First-principles data

With RPBE+D3, we obtain for MgO(110) surface (thickness t = 13.4 Å) (remark: doubtful: it includes the strain energy of another functional's geometry) a specific surface energy of 2.79 J/m^2. When MgO (Fm-3m) is measured, the mean surface energy is 1 J/m² (298 K, in vacuum or inert gas).